PBEsol ΔSCF on r2SCAN+rVV10 geometries predicts that an N atom (in C9H24HfN3; bonded to 2 C and Hf; accepting an H bond from O) of the adsorbed product of the step O-H* + Hf(NEtMe)4 → O-Hf(NEtMe)3* + HNEtMe on non-crystalline SiO2 carrying 4.1 OH per nm² of surface (coverage 0.69 per nm²) (remark: not checked against measurements; one small patch, and a learned potential made the glass; the surface is metastable, as it has a lower form; the product may have lower forms) has a N 1s binding energy shift vs. N bound to 2 C and Hf in gaseous TEMAH of 0.86 eV.
PBEsol ΔSCF on r2SCAN geometries gives interstitial H next to interstitial O in β-Si3N4 (P63/m) (charge +1, atom: N with 1 O at 1.49 Å and 3 Si at 1.88 to 1.89 Å, 1.5 Å from the defect) (remark: such values missed their lab check; less sure, as charge may have moved towards the hole) a N 1s BE shift referenced to the same crystallographic site in the pristine host of 3.64 eV and a ΔEB(N 1s) relative to the perfect-crystal N site average of 3.74 eV.
r2SCAN ΔSCF on HSE06 geometries predicts that an N atom (bonded to 1 H at 1.01 Å and 3 Si at 1.77 to 2.02 Å; 2.6 Å from the defect's centre; 3.0 Å into the amorphous Si3N4 from the interface) at an N dangling bond (backed by two Si) (charge -1; 1.3 Å into the amorphous Si3N4 from the interface) in a stack of SiO2/Si3N4 stack (structure 2) (remark: atoms' shifts narrowly missed their lab check; one small model of the interface) has a ΔBE(N 1s) vs. the interior mean of defect-free amorphous Si3N4 of -0.64 eV.
PBEsol ΔSCF on r2SCAN+rVV10 geometries gives an N atom (bonded to H and 2 Si, and to Si of the surface) of intact adsorbed SiMe3(NHSiMe3) on bare Si(100), with buckled dimers (p(2×2)) (coverage 0.85 per nm²) (remark: not checked against measurements; at best metastable, as a reacted form is lower) a core-level N 1s binding-energy shift (relative to N bonded to H and 2 Si in gaseous SiMe3(NHSiMe3)) of 1.28 eV.
PBEsol ΔSCF on r2SCAN+rVV10 geometries predicts that an N atom (in C8H20N2Si; bonded to H, C and Si, and to Ru of the surface) of reacted SiH2(NHtBu)2 (split into C8H21N2Si (on Ru) and H (on Ru)) on adsorbate-free Ru (0001) facet (coverage 0.63 per nm²) (remark: not checked against measurements; other products may be lower) has a core-level N 1s binding-energy shift (relative to N bonded to H, C and Si in gaseous SiH2(NHtBu)2, after adding the adsorbate-free surface's work function) of 0.08 eV.
r2SCAN ΔSCF on r2SCAN+rVV10 geometries gives an N atom (bonded to 2 C and Hf) of intact adsorbed Hf(NMe2)4 on clean amorphous InGaZnO4 surface (coverage 0.86 per nm²) (remark: not checked against measurements; one small patch, and a learned potential made the glass; partly dissociated, with a bond stretched by over 18%) a N 1s binding energy minus that of N bonded to 2 C and one Hf in Hf(NMe2)4 gas of 0.67 eV, an initial-state contribution to ΔCEBE(N 1s) w.r.t. N bonded to 2 C and Hf in an isolated Hf(NMe2)4 molecule of 1.64 eV and a final-state relaxation part of the N 1s chemical shift relative to N bonded to 2 C and one Hf in an isolated Hf(NMe2)4 molecule of -0.97 eV.
r2SCAN ΔSCF on r2SCAN+rVV10 geometries gives an N atom (in C8H25HfN4; bonded to H, 2 C and Hf; donating an H bond to O) of reacted Hf(NMe2)4 (turned into C8H25HfN4 (with H from the slab, on Hf and O)) on hydroxylated monoclinic HfO2(001), with 7.6 bridging OH per nm² (coverage 0.95 per nm²) (remark: not checked against measurements; other products may be lower) a N 1s binding energy minus that of N bonded to 2 C and one Hf in Hf(NMe2)4 gas of 1.74 eV, an initial-state contribution to ΔCEBE(N 1s) w.r.t. N bonded to 2 C and Hf in an isolated Hf(NMe2)4 molecule of 2.28 eV and a final-state relaxation part of the N 1s chemical shift relative to N bonded to 2 C and one Hf in an isolated Hf(NMe2)4 molecule of -0.54 eV.